SrLaFe2O5 in P4/mmm | PBEsol | bulk modulus 129 GPa
CrSbF₆ in R3̄, #148 | SevenNet-l3i5 (machine-learned potential) | bulk modulus 14 GPa
CaAgGa₃ in I4̄m2, #119 | HSE06 | bulk modulus 63 GPa
MnNiZn₂ in I4/mmm, #139, P = 3 GPa | r2SCAN | bulk modulus 138 GPa
monoclinic Nb₆C₅ in C2/m, #12 | r2SCAN | bulk modulus 248 GPa
ScPd5Sb in P4/mmm | PET-MAD-S 1.6 (machine-learned potential) | bulk modulus 127 GPa
TaPd₈ in I4/mmm, #139 | SevenNet-0 (machine-learned potential) | bulk modulus 165 GPa
LaZrN₂ in P4/mmm, #123 | PBEsol | bulk modulus 184 GPa
BaAgNaSe₂ in Cmme, #67 | HSE06 | bulk modulus 34 GPa
Mg₂IrZnO₆ in R3, #146 | MACE-MPA-0 (machine-learned potential) | bulk modulus 116 GPa
Co₄Ag₃ in I4/mmm, #139 | PET-OMat-S (machine-learned potential) | bulk modulus 121 GPa
YLu₂Cu₃ in P4/mmm, #123 | SevenNet-l3i5 (machine-learned potential) | bulk modulus 75 GPa
LuGeSi in Cmcm, #63 | r2SCAN | bulk modulus 84 GPa
Ti₅Pt in C2/m, #12 | PET-OMat-S (machine-learned potential) | bulk modulus 123 GPa
W₂RuCo₂Si₄ in P3m1, #156 | r2SCAN | bulk modulus 216 GPa
lead selenide (PbSe) in I4/mmm, #139 | rev-vdW-DF2 | bulk modulus 50 GPa; vs lab value: PbSe (Fm-3m): bulk modulus = 50 GPa